r2SCAN+rVV10 run on C13H7ClF3NO2S (P-1) finished: valence-band separation Ev1 − Ev2 = 0.14 eV